crystal	system	method	remark	Y 3d core-level shift relative to the free YF3 molecule (solid BE from E_F, molecular BE from E_vac) [eV]
monoclinic-phase HfO2(010) capacitor with Mo(110) electrodes and 5.6 excess O atoms per nm²	added Y atom (bonded to 6 O at 2.16 to 2.33 Å and 1 Mo at 3.56 Å; 3.0 Å into the monoclinic HfO2(010) from the electrode's outer plane) at Y on Hf's site (3.0 Å into the monoclinic HfO2(010) from the electrode's outer plane) in a stack	r2SCAN ΔSCF	atoms' shifts narrowly missed their lab check; one small model of the interface; atoms move off their sites; the oxide's binding energies are probably too high	-8.79